Calculated properties

α-cristobalite SiO2(101) surface with 4.9 single silanol groups per nm², band of the O-H stretch of OH bonded to Si (3 modes per cell) at the reacting site before the step O-H* + MoOCl4 → O-MoOCl3* + HCl, supercell cross-section 1.6 nm² by DFT-PBEsol (remark: not checked against measurements) → surface-normal component of the infrared intensity per cell 3.1 km/mol
clean surface of InGaZnO4 in the amorphous phase, O atom (bonded to C and Al, and to Zn of the surface) of intact adsorbed AlMe2(OiPr), coverage 0.86 × 10¹⁴ cm⁻² by PBEsol ΔSCF on r2SCAN+rVV10 geometries (remark: not checked against measurements; one small patch, and a learned potential made the glass) → ΔBE(O 1s) vs. O bonded to C and Al in AlMe2(OiPr)(g) 0.43 eV